{"compound": "trigonal PbSiC2", "space_group": "#156", "method": "HSE06 with spin-orbit coupling", "offset of the lowest direct bandgap above the fundamental bandgap (HSE06 hybrid functional with spin–orbit interaction) [eV]": 0.02, "HSE06 energy gap without minus with spin-orbit interaction [eV]": 0.04}